formula; case; functional; remark; result
α-cristobalite SiO2(101) surface with 4.9 single silanol groups per nm²; "C atom (in a molecule with no bond to the surface; bonded to 3 H and Ga) of intact adsorbed GaMe, surface coverage 0.61 nm⁻²"; r2SCAN on r2SCAN+rVV10 geometries; at best metastable, as a reacted form is lower; "Bader charge on C in the ground state -0.43 e; QTAIM charge of C in the presence of the core hole, including the hole's charge -1.19 e; ΔN_Bader of the adsorbate (core-hole state minus ground state, overestimates charge transfer) 0.14"
clean m-HfO2(001); C atom (bonded to H and 3 F) of intact adsorbed CHF3, surface coverage 0.95 nm⁻²; r2SCAN on r2SCAN+rVV10 geometries; "the surface is metastable, as it has a lower form; a bond of the surface opens; less sure, as electrons probably drifted into a level that the hole pulls down"; "QTAIM charge of C in the presence of the core hole, including the hole's charge 0.85 e; ΔN_Bader of the adsorbate (core-hole state minus ground state, overestimates charge transfer) 0.20"